Relaxed structures from a DFT study of Co(acac)3 adsorbed on Co/Si-terminated CoSi(100) precovered with 10.2 H per nm²

They can include metastable forms and reference structures, such as a clean host or a free molecule. Learned potentials proposed many of the starting structures, and made any amorphous part.

A slab (Co64H16Si64), relaxed in rev-vdW-DF2 with the first 64 atoms held:
144
Lattice="12.4992 0 0 0 12.4992 0 0 0 22.5" pbc="T T F"
Co 0 2.219 6
Co 6.25 2.219 6
Co 3.125 5.344 6
Co 9.374 5.344 6
Co 0 8.469 6
Co 6.25 8.469 6
Co 3.125 11.594 6
Co 9.374 11.594 6
Si 0.983 0 6.055
Si 7.232 0 6.055
Si 4.107 3.125 6.055
Si 10.357 3.125 6.055
Si 0.983 6.25 6.055
Si 7.232 6.25 6.055
Si 4.107 9.374 6.055
Si 10.357 9.374 6.055
Si 4.687 0.58 6.874
Si 10.937 0.58 6.874
Co 2.468 1.562 6.929
Co 8.718 1.562 6.929
Si 1.562 3.704 6.874
Si 7.812 3.704 6.874
Co 5.593 4.687 6.929
Co 11.842 4.687 6.929
Si 4.687 6.829 6.874
Si 10.937 6.829 6.874
Co 2.468 7.812 6.929
Co 8.718 7.812 6.929
Si 1.562 9.954 6.874
Si 7.812 9.954 6.874
Co 5.593 10.937 6.929
Co 11.842 10.937 6.929
Co 4.687 2.468 8.21
Co 10.937 2.468 8.21
Co 1.562 5.593 8.21
Co 7.812 5.593 8.21
Co 4.687 8.718 8.21
Co 10.937 8.718 8.21
Co 1.562 11.842 8.21
Co 7.812 11.842 8.21
Si 0.58 1.562 8.264
Si 6.829 1.562 8.264
Si 3.704 4.687 8.264
Si 9.954 4.687 8.264
Si 0.58 7.812 8.264
Si 6.829 7.812 8.264
Si 3.704 10.937 8.264
Si 9.954 10.937 8.264
Co 5.344 0 9.139
Co 11.594 0 9.139
Si 3.125 0.983 9.084
Si 9.374 0.983 9.084
Co 2.219 3.125 9.139
Co 8.469 3.125 9.139
Si 0 4.107 9.084
Si 6.25 4.107 9.084
Co 5.344 6.25 9.139
Co 11.594 6.25 9.139
Si 3.125 7.232 9.084
Si 9.374 7.232 9.084
Co 2.219 9.374 9.139
Co 8.469 9.374 9.139
Si 0 10.357 9.084
Si 6.25 10.357 9.084
Co 0.011 2.221 10.419
Co 6.26 2.221 10.42
Co 3.135 5.346 10.42
Co 9.385 5.346 10.42
Co 0.011 8.471 10.419
Co 6.26 8.471 10.419
Co 3.136 11.595 10.42
Co 9.385 11.595 10.42
Si 0.986 0.005 10.49
Si 7.235 0.005 10.489
Si 4.111 3.13 10.49
Si 10.36 3.13 10.49
Si 0.986 6.255 10.49
Si 7.235 6.255 10.489
Si 4.111 9.379 10.489
Si 10.36 9.38 10.489
Si 4.696 0.567 11.289
Si 10.946 0.567 11.29
Si 1.571 3.692 11.29
Si 7.821 3.692 11.29
Si 4.696 6.817 11.289
Si 10.946 6.817 11.29
Si 1.571 9.941 11.29
Si 7.821 9.942 11.29
Co 2.466 1.561 11.364
Co 8.715 1.562 11.364
Co 5.59 4.686 11.364
Co 11.84 4.686 11.364
Co 2.465 7.811 11.364
Co 8.715 7.811 11.364
Co 5.59 10.936 11.364
Co 11.84 10.936 11.364
Co 4.717 2.448 12.591
Co 10.967 2.448 12.591
Co 1.592 5.573 12.591
Co 7.842 5.573 12.591
Co 4.717 8.697 12.591
Co 10.967 8.697 12.591
Co 1.592 11.822 12.591
Co 7.842 11.822 12.591
Si 0.578 1.506 12.84
Si 6.828 1.506 12.84
Si 3.703 4.631 12.84
Si 9.953 4.631 12.841
Si 0.578 7.756 12.84
Si 6.828 7.756 12.84
Si 3.703 10.88 12.84
Si 9.953 10.88 12.841
Si 3.199 0.892 13.478
Si 9.449 0.892 13.478
Co 2.208 3.045 13.537
Co 8.458 3.045 13.538
Si 0.075 4.016 13.478
Si 6.324 4.017 13.479
Co 5.332 6.17 13.537
Co 11.582 6.17 13.538
Si 3.199 7.142 13.478
Si 9.449 7.142 13.478
Co 2.208 9.295 13.538
Co 8.457 9.295 13.538
Si 0.075 10.266 13.478
Si 6.324 10.267 13.478
Co 5.332 12.42 13.537
Co 11.582 12.419 13.538
H 2.447 1.957 14.667
H 8.696 1.957 14.668
H 5.57 5.084 14.668
H 11.823 5.083 14.668
H 2.449 8.207 14.668
H 8.695 8.207 14.668
H 5.57 11.333 14.668
H 11.822 11.333 14.668
H 5.44 0.697 14.796
H 11.691 0.696 14.797
H 2.318 3.824 14.794
H 8.569 3.824 14.795
H 5.438 6.947 14.796
H 11.692 6.945 14.797
H 2.319 10.074 14.794
H 8.569 10.074 14.794

A slab (Co64H16Si64), relaxed in rev-vdW-DF2 with the first 64 atoms held:
144
Lattice="12.4992 0 0 0 12.4992 0 0 0 22.5" pbc="T T F"
Co 0 2.219 6
Co 6.25 2.219 6
Co 3.125 5.344 6
Co 9.374 5.344 6
Co 0 8.469 6
Co 6.25 8.469 6
Co 3.125 11.594 6
Co 9.374 11.594 6
Si 0.983 0 6.055
Si 7.232 0 6.055
Si 4.107 3.125 6.055
Si 10.357 3.125 6.055
Si 0.983 6.25 6.055
Si 7.232 6.25 6.055
Si 4.107 9.374 6.055
Si 10.357 9.374 6.055
Si 4.687 0.58 6.874
Si 10.937 0.58 6.874
Co 2.468 1.562 6.929
Co 8.718 1.562 6.929
Si 1.562 3.704 6.874
Si 7.812 3.704 6.874
Co 5.593 4.687 6.929
Co 11.842 4.687 6.929
Si 4.687 6.829 6.874
Si 10.937 6.829 6.874
Co 2.468 7.812 6.929
Co 8.718 7.812 6.929
Si 1.562 9.954 6.874
Si 7.812 9.954 6.874
Co 5.593 10.937 6.929
Co 11.842 10.937 6.929
Co 4.687 2.468 8.21
Co 10.937 2.468 8.21
Co 1.562 5.593 8.21
Co 7.812 5.593 8.21
Co 4.687 8.718 8.21
Co 10.937 8.718 8.21
Co 1.562 11.842 8.21
Co 7.812 11.842 8.21
Si 0.58 1.562 8.264
Si 6.829 1.562 8.264
Si 3.704 4.687 8.264
Si 9.954 4.687 8.264
Si 0.58 7.812 8.264
Si 6.829 7.812 8.264
Si 3.704 10.937 8.264
Si 9.954 10.937 8.264
Co 5.344 0 9.139
Co 11.594 0 9.139
Si 3.125 0.983 9.084
Si 9.374 0.983 9.084
Co 2.219 3.125 9.139
Co 8.469 3.125 9.139
Si 0 4.107 9.084
Si 6.25 4.107 9.084
Co 5.344 6.25 9.139
Co 11.594 6.25 9.139
Si 3.125 7.232 9.084
Si 9.374 7.232 9.084
Co 2.219 9.374 9.139
Co 8.469 9.374 9.139
Si 0 10.357 9.084
Si 6.25 10.357 9.084
Co 0.011 2.221 10.42
Co 6.26 2.221 10.42
Co 3.136 5.346 10.419
Co 9.385 5.346 10.419
Co 0.011 8.471 10.42
Co 6.26 8.471 10.42
Co 3.135 11.596 10.42
Co 9.385 11.596 10.42
Si 0.986 0.005 10.489
Si 7.235 0.005 10.489
Si 4.11 3.13 10.49
Si 10.36 3.13 10.49
Si 0.986 6.255 10.489
Si 7.235 6.255 10.489
Si 4.111 9.38 10.49
Si 10.36 9.38 10.489
Si 4.696 0.567 11.29
Si 10.946 0.567 11.29
Si 1.571 3.692 11.29
Si 7.821 3.692 11.29
Si 4.696 6.817 11.29
Si 10.946 6.817 11.29
Si 1.572 9.942 11.29
Si 7.821 9.942 11.29
Co 2.466 1.561 11.364
Co 8.715 1.561 11.364
Co 5.59 4.686 11.364
Co 11.84 4.686 11.364
Co 2.466 7.811 11.364
Co 8.715 7.811 11.364
Co 5.59 10.936 11.364
Co 11.84 10.936 11.364
Co 4.717 2.448 12.591
Co 10.967 2.448 12.591
Co 1.592 5.573 12.591
Co 7.842 5.573 12.591
Co 4.717 8.698 12.591
Co 10.967 8.697 12.591
Co 1.592 11.822 12.591
Co 7.842 11.823 12.591
Si 0.578 1.507 12.84
Si 6.828 1.506 12.84
Si 3.703 4.632 12.84
Si 9.953 4.632 12.84
Si 0.579 7.756 12.84
Si 6.828 7.756 12.84
Si 3.703 10.881 12.84
Si 9.953 10.881 12.84
Si 3.199 0.892 13.478
Si 9.449 0.892 13.478
Co 2.208 3.046 13.537
Co 8.457 3.046 13.537
Si 0.074 4.017 13.478
Si 6.324 4.017 13.478
Co 5.333 6.171 13.537
Co 11.582 6.171 13.537
Si 3.199 7.142 13.479
Si 9.449 7.142 13.479
Co 2.207 9.296 13.537
Co 8.457 9.296 13.537
Si 0.075 10.267 13.478
Si 6.324 10.267 13.478
Co 5.333 12.42 13.538
Co 11.583 12.42 13.537
H 2.446 1.957 14.667
H 8.695 1.957 14.667
H 5.571 5.082 14.667
H 11.82 5.083 14.667
H 2.446 8.207 14.667
H 8.695 8.207 14.667
H 5.573 11.331 14.668
H 11.821 11.331 14.667
H 5.441 0.698 14.796
H 11.693 0.699 14.795
H 2.316 3.824 14.795
H 8.564 3.823 14.796
H 5.443 6.95 14.794
H 11.692 6.95 14.794
H 2.316 10.074 14.794
H 8.566 10.074 14.794

A slab (Co64H16Si64), relaxed in rev-vdW-DF2 with the first 64 atoms held:
144
Lattice="12.4992 0 0 0 12.4992 0 0 0 22.5" pbc="T T F"
Co 0 2.219 6
Co 6.25 2.219 6
Co 3.125 5.344 6
Co 9.374 5.344 6
Co 0 8.469 6
Co 6.25 8.469 6
Co 3.125 11.594 6
Co 9.374 11.594 6
Si 0.983 0 6.055
Si 7.232 0 6.055
Si 4.107 3.125 6.055
Si 10.357 3.125 6.055
Si 0.983 6.25 6.055
Si 7.232 6.25 6.055
Si 4.107 9.374 6.055
Si 10.357 9.374 6.055
Si 4.687 0.58 6.874
Si 10.937 0.58 6.874
Co 2.468 1.562 6.929
Co 8.718 1.562 6.929
Si 1.562 3.704 6.874
Si 7.812 3.704 6.874
Co 5.593 4.687 6.929
Co 11.842 4.687 6.929
Si 4.687 6.829 6.874
Si 10.937 6.829 6.874
Co 2.468 7.812 6.929
Co 8.718 7.812 6.929
Si 1.562 9.954 6.874
Si 7.812 9.954 6.874
Co 5.593 10.937 6.929
Co 11.842 10.937 6.929
Co 4.687 2.468 8.21
Co 10.937 2.468 8.21
Co 1.562 5.593 8.21
Co 7.812 5.593 8.21
Co 4.687 8.718 8.21
Co 10.937 8.718 8.21
Co 1.562 11.842 8.21
Co 7.812 11.842 8.21
Si 0.58 1.562 8.264
Si 6.829 1.562 8.264
Si 3.704 4.687 8.264
Si 9.954 4.687 8.264
Si 0.58 7.812 8.264
Si 6.829 7.812 8.264
Si 3.704 10.937 8.264
Si 9.954 10.937 8.264
Co 5.344 0 9.139
Co 11.594 0 9.139
Si 3.125 0.983 9.084
Si 9.374 0.983 9.084
Co 2.219 3.125 9.139
Co 8.469 3.125 9.139
Si 0 4.107 9.084
Si 6.25 4.107 9.084
Co 5.344 6.25 9.139
Co 11.594 6.25 9.139
Si 3.125 7.232 9.084
Si 9.374 7.232 9.084
Co 2.219 9.374 9.139
Co 8.469 9.374 9.139
Si 0 10.357 9.084
Si 6.25 10.357 9.084
Co 0.01 2.221 10.42
Co 6.26 2.221 10.42
Co 3.135 5.346 10.42
Co 9.386 5.345 10.42
Co 0.011 8.47 10.42
Co 6.259 8.471 10.42
Co 3.136 11.596 10.42
Co 9.384 11.596 10.42
Si 0.986 0.005 10.49
Si 7.234 0.005 10.49
Si 4.11 3.129 10.489
Si 10.359 3.129 10.49
Si 0.985 6.254 10.49
Si 7.235 6.254 10.49
Si 4.109 9.379 10.49
Si 10.36 9.379 10.49
Si 4.696 0.567 11.29
Si 10.946 0.567 11.29
Si 1.571 3.692 11.289
Si 7.821 3.692 11.29
Si 4.696 6.817 11.29
Si 10.946 6.817 11.29
Si 1.572 9.942 11.29
Si 7.821 9.942 11.29
Co 2.465 1.562 11.363
Co 8.714 1.56 11.365
Co 5.59 4.686 11.363
Co 11.839 4.686 11.364
Co 2.465 7.811 11.364
Co 8.715 7.811 11.363
Co 5.589 10.935 11.364
Co 11.84 10.936 11.363
Co 4.717 2.449 12.592
Co 10.965 2.447 12.591
Co 1.591 5.572 12.591
Co 7.841 5.573 12.591
Co 4.716 8.697 12.591
Co 10.967 8.698 12.592
Co 1.593 11.822 12.592
Co 7.841 11.822 12.59
Si 0.579 1.505 12.84
Si 6.827 1.506 12.842
Si 3.703 4.631 12.84
Si 9.951 4.633 12.841
Si 0.577 7.757 12.843
Si 6.828 7.755 12.841
Si 3.702 10.881 12.843
Si 9.953 10.88 12.84
Si 3.2 0.893 13.478
Si 9.448 0.89 13.479
Co 2.208 3.046 13.538
Co 8.458 3.045 13.538
Si 0.073 4.015 13.478
Si 6.325 4.017 13.477
Co 5.332 6.169 13.538
Co 11.582 6.169 13.539
Si 3.198 7.14 13.478
Si 9.449 7.143 13.479
Co 2.208 9.294 13.538
Co 8.458 9.296 13.536
Si 0.076 10.268 13.478
Si 6.323 10.265 13.477
Co 5.333 12.419 13.538
Co 11.583 12.421 13.537
H 2.441 1.955 14.667
H 8.695 1.957 14.668
H 5.568 5.08 14.668
H 11.821 5.083 14.669
H 2.446 8.209 14.669
H 8.691 8.206 14.668
H 5.574 11.334 14.669
H 11.815 11.33 14.667
H 5.442 0.693 14.8
H 11.7 0.701 14.793
H 2.317 3.824 14.796
H 8.57 3.823 14.797
H 5.446 6.945 14.796
H 11.689 6.944 14.799
H 2.317 10.072 14.797
H 8.576 10.079 14.79

A slab (C15Co65H37O6Si64), relaxed in rev-vdW-DF2 with the first 64 atoms held:
187
Lattice="12.4992 0 0 0 12.4992 0 0 0 30" pbc="T T F"
Co 0 2.219 6
Co 6.25 2.219 6
Co 3.125 5.344 6
Co 9.374 5.344 6
Co 0 8.469 6
Co 6.25 8.469 6
Co 3.125 11.594 6
Co 9.374 11.594 6
Si 0.983 0 6.055
Si 7.232 0 6.055
Si 4.107 3.125 6.055
Si 10.357 3.125 6.055
Si 0.983 6.25 6.055
Si 7.232 6.25 6.055
Si 4.107 9.374 6.055
Si 10.357 9.374 6.055
Si 4.687 0.58 6.874
Si 10.937 0.58 6.874
Co 2.468 1.562 6.929
Co 8.718 1.562 6.929
Si 1.562 3.704 6.874
Si 7.812 3.704 6.874
Co 5.593 4.687 6.929
Co 11.842 4.687 6.929
Si 4.687 6.829 6.874
Si 10.937 6.829 6.874
Co 2.468 7.812 6.929
Co 8.718 7.812 6.929
Si 1.562 9.954 6.874
Si 7.812 9.954 6.874
Co 5.593 10.937 6.929
Co 11.842 10.937 6.929
Co 4.687 2.468 8.21
Co 10.937 2.468 8.21
Co 1.562 5.593 8.21
Co 7.812 5.593 8.21
Co 4.687 8.718 8.21
Co 10.937 8.718 8.21
Co 1.562 11.842 8.21
Co 7.812 11.842 8.21
Si 0.58 1.562 8.264
Si 6.829 1.562 8.264
Si 3.704 4.687 8.264
Si 9.954 4.687 8.264
Si 0.58 7.812 8.264
Si 6.829 7.812 8.264
Si 3.704 10.937 8.264
Si 9.954 10.937 8.264
Co 5.344 0 9.139
Co 11.594 0 9.139
Si 3.125 0.983 9.084
Si 9.374 0.983 9.084
Co 2.219 3.125 9.139
Co 8.469 3.125 9.139
Si 0 4.107 9.084
Si 6.25 4.107 9.084
Co 5.344 6.25 9.139
Co 11.594 6.25 9.139
Si 3.125 7.232 9.084
Si 9.374 7.232 9.084
Co 2.219 9.374 9.139
Co 8.469 9.374 9.139
Si 0 10.357 9.084
Si 6.25 10.357 9.084
Co 0 2.208 10.417
Co 6.242 2.207 10.414
Co 3.141 5.34 10.411
Co 9.398 5.357 10.433
Co 6.253 8.453 10.437
Co 12.491 8.46 10.439
Co 3.112 11.587 10.414
Co 9.369 11.588 10.427
Si 0.98 0.009 10.496
Si 4.106 3.117 10.483
Si 10.358 3.147 10.48
Si 0.987 6.248 10.464
Si 7.248 6.258 10.496
Si 4.108 9.353 10.47
Si 10.353 9.376 10.522
Si 7.235 12.496 10.473
Si 4.687 0.562 11.28
Si 10.94 0.572 11.28
Co 8.717 1.569 11.342
Si 1.565 3.678 11.274
Si 7.826 3.714 11.277
Co 5.626 4.635 11.328
Co 11.84 4.693 11.338
Si 4.716 6.796 11.295
Si 10.949 6.818 11.336
Co 2.492 7.799 11.341
Si 1.548 9.927 11.293
Si 7.825 9.955 11.316
Co 5.609 10.908 11.288
Co 2.493 1.548 11.38
Co 8.743 7.816 11.409
Co 11.84 10.926 11.397
Co 10.947 2.481 12.577
Co 1.591 5.567 12.55
Co 7.863 5.591 12.608
Co 4.666 8.732 12.643
Co 1.619 11.814 12.638
Co 7.806 11.88 12.63
Si 6.83 1.562 12.689
Co 4.731 2.441 12.662
Si 3.698 4.642 12.74
Si 0.609 7.705 12.746
Si 6.815 7.863 12.744
Co 10.989 8.702 12.73
Si 3.722 10.938 12.663
Si 0.56 1.552 12.778
Si 9.905 10.922 12.802
Si 9.985 4.657 12.925
Si 0.077 4.011 13.44
Co 5.359 6.123 13.43
Co 5.332 12.384 13.44
Si 9.453 0.925 13.458
Co 2.207 3.067 13.483
Co 8.419 3.065 13.515
Si 6.302 3.996 13.533
Si 3.211 7.066 13.454
Co 2.196 9.255 13.535
Si 0.08 10.308 13.533
Si 6.246 10.301 13.46
Co 11.559 12.479 13.51
Si 3.222 0.918 13.573
Co 11.627 6.133 13.566
Si 9.491 7.13 13.585
Co 8.33 9.379 13.628
H 6.992 6.291 13.819
H 6.936 0.103 13.91
H 3.855 9.445 13.932
H 5.035 2.849 14.128
H 1.993 12.3 14.109
H 11.41 9.127 14.172
H 8.644 1.933 14.627
H 2.349 8.127 14.623
H 11.871 11.363 14.65
H 11.753 0.855 14.7
H 2.374 2.007 14.662
H 2.587 3.894 14.655
H 5.544 4.982 14.677
H 5.389 11.325 14.674
H 8.427 3.879 14.757
H 1.487 9.803 14.771
H 1.814 6.01 15.334
O 9.005 7.247 15.302
H 6.142 7.302 15.38
C 8.075 8.354 15.366
O 11.7 6.457 15.597
C 8.657 9.627 15.711
C 6.753 7.986 15.992
H 7.951 10.427 15.957
C 12.382 5.423 16.09
H 6.157 8.896 16.165
C 1.349 5.634 16.255
C 9.934 9.806 16.32
H 9.828 11.972 16.27
C 11.762 4.293 16.621
H 1.864 4.72 16.575
O 10.786 8.886 16.567
H 12.382 3.419 16.827
Co 10.267 7.047 16.776
C 10.273 11.167 16.868
H 11.36 11.301 16.925
H 10.313 2.085 16.978
C 10.401 4.243 16.978
H 1.454 6.413 17.029
H 6.946 7.493 16.955
H 8.726 2.917 17.096
O 9.646 5.273 17.06
C 9.778 2.943 17.407
H 9.867 11.224 17.895
O 8.924 7.629 17.959
O 11.59 6.906 18.115
H 9.809 2.87 18.506
C 9.068 7.835 19.213
C 11.447 7.214 19.346
H 7.423 9.195 19.411
H 7.041 7.518 19.825
H 0.969 7.748 19.797
C 10.257 7.665 19.931
C 7.814 8.296 19.911
H 0.588 6.038 20.06
C 0.197 7.059 20.173
H 10.254 7.887 20.997
H 7.99 8.514 20.97
H 0.015 7.266 21.234

A slab (C15Co65H37O6Si64, net moment 3.1 μB), relaxed in rev-vdW-DF2 with the first 64 atoms held:
187
Lattice="12.4992 0 0 0 12.4992 0 0 0 30" pbc="T T F"
Co 0 2.219 6
Co 6.25 2.219 6
Co 3.125 5.344 6
Co 9.374 5.344 6
Co 0 8.469 6
Co 6.25 8.469 6
Co 3.125 11.594 6
Co 9.374 11.594 6
Si 0.983 0 6.055
Si 7.232 0 6.055
Si 4.107 3.125 6.055
Si 10.357 3.125 6.055
Si 0.983 6.25 6.055
Si 7.232 6.25 6.055
Si 4.107 9.374 6.055
Si 10.357 9.374 6.055
Si 4.687 0.58 6.874
Si 10.937 0.58 6.874
Co 2.468 1.562 6.929
Co 8.718 1.562 6.929
Si 1.562 3.704 6.874
Si 7.812 3.704 6.874
Co 5.593 4.687 6.929
Co 11.842 4.687 6.929
Si 4.687 6.829 6.874
Si 10.937 6.829 6.874
Co 2.468 7.812 6.929
Co 8.718 7.812 6.929
Si 1.562 9.954 6.874
Si 7.812 9.954 6.874
Co 5.593 10.937 6.929
Co 11.842 10.937 6.929
Co 4.687 2.468 8.21
Co 10.937 2.468 8.21
Co 1.562 5.593 8.21
Co 7.812 5.593 8.21
Co 4.687 8.718 8.21
Co 10.937 8.718 8.21
Co 1.562 11.842 8.21
Co 7.812 11.842 8.21
Si 0.58 1.562 8.264
Si 6.829 1.562 8.264
Si 3.704 4.687 8.264
Si 9.954 4.687 8.264
Si 0.58 7.812 8.264
Si 6.829 7.812 8.264
Si 3.704 10.937 8.264
Si 9.954 10.937 8.264
Co 5.344 0 9.139
Co 11.594 0 9.139
Si 3.125 0.983 9.084
Si 9.374 0.983 9.084
Co 2.219 3.125 9.139
Co 8.469 3.125 9.139
Si 0 4.107 9.084
Si 6.25 4.107 9.084
Co 5.344 6.25 9.139
Co 11.594 6.25 9.139
Si 3.125 7.232 9.084
Si 9.374 7.232 9.084
Co 2.219 9.374 9.139
Co 8.469 9.374 9.139
Si 0 10.357 9.084
Si 6.25 10.357 9.084
Co 6.254 2.212 10.411
Co 12.495 2.207 10.424
Co 3.136 5.348 10.424
Co 9.401 5.345 10.445
Co 6.26 8.472 10.438
Co 12.487 8.463 10.427
Co 3.128 11.582 10.409
Co 9.376 11.596 10.411
Si 7.234 0.02 10.477
Si 4.11 3.129 10.464
Si 10.357 3.135 10.504
Si 0.993 6.255 10.486
Si 7.247 6.253 10.488
Si 4.113 9.373 10.491
Si 10.347 9.361 10.503
Si 0.98 12.495 10.47
Si 4.686 0.576 11.267
Si 10.938 0.572 11.283
Co 2.477 1.55 11.313
Si 1.567 3.681 11.283
Si 7.82 3.691 11.29
Co 5.616 4.645 11.314
Si 4.715 6.795 11.308
Si 10.967 6.801 11.326
Si 1.568 9.941 11.273
Si 7.818 9.96 11.306
Co 8.732 1.57 11.366
Co 11.863 4.674 11.356
Co 2.491 7.807 11.38
Co 8.746 7.808 11.399
Co 11.817 10.92 11.37
Co 5.58 10.95 11.353
Co 4.685 2.456 12.566
Co 1.638 5.581 12.6
Co 7.858 5.585 12.6
Co 1.573 11.823 12.568
Co 7.822 11.877 12.581
Co 10.998 2.425 12.667
Si 0.565 7.841 12.744
Si 6.879 7.838 12.733
Co 4.761 8.715 12.657
Co 10.94 8.682 12.667
Si 0.613 1.443 12.768
Si 6.807 1.526 12.803
Si 3.721 4.633 12.799
Si 3.676 10.918 12.778
Si 9.906 10.971 12.756
Si 9.977 4.671 12.872
Si 0.077 3.975 13.445
Si 3.174 0.882 13.452
Si 9.422 0.913 13.504
Co 2.169 2.988 13.503
Co 8.424 3.086 13.518
Si 6.295 3.967 13.481
Co 5.403 6.123 13.452
Si 3.267 7.163 13.508
Co 2.185 9.329 13.511
Si 0.074 10.271 13.486
Si 6.286 10.377 13.486
Co 11.574 12.405 13.526
Co 5.287 12.468 13.516
Co 11.686 6.122 13.575
Si 9.508 7.065 13.59
Co 8.378 9.401 13.607
H 0.84 6.27 13.83
H 7.039 6.233 13.853
H 10.072 9.147 13.902
H 11.339 2.926 14.131
H 5.083 9.203 14.11
H 2.413 8.202 14.634
H 11.796 11.299 14.649
H 5.394 0.806 14.736
H 2.607 1.985 14.666
H 8.714 1.964 14.661
H 1.349 3.479 14.694
H 8.47 3.927 14.741
H 5.536 4.951 14.655
H 5.483 11.407 14.671
H 11.767 0.657 14.794
H 2.317 10.102 14.775
O 8.99 7.229 15.25
C 8.082 8.326 15.349
H 2.011 5.683 15.485
H 6.213 7.171 15.472
O 11.82 6.317 15.638
C 8.624 9.62 15.682
C 6.789 7.937 16.018
H 7.884 10.362 15.996
H 6.143 8.815 16.162
C 0.013 5.378 16.259
C 9.926 9.847 16.27
C 1.476 5.623 16.447
O 10.834 8.979 16.36
H 9.649 11.999 16.392
C 11.908 4.244 16.796
H 1.578 6.6 16.944
Co 10.341 7.03 16.899
C 10.147 11.182 16.935
C 10.514 4.13 17.037
O 9.712 5.113 16.965
H 7.053 7.527 17.006
H 11.22 11.387 17.032
H 8.949 2.675 17.058
H 0.053 3.433 17.139
H 1.946 4.843 17.06
H 10.595 1.969 17.23
C 9.945 2.813 17.498
H 9.711 11.129 17.949
O 8.989 7.714 18.162
O 11.717 7.011 18.327
H 9.825 2.836 18.593
C 9.167 8.02 19.393
C 11.58 7.412 19.53
H 7.556 9.425 19.568
H 1.108 7.969 19.93
H 7.154 7.782 20.085
C 10.382 7.903 20.086
C 7.945 8.547 20.107
H 0.703 6.309 20.389
C 0.325 7.342 20.382
H 10.399 8.212 21.13
H 8.151 8.822 21.148
H 0.15 7.672 21.413
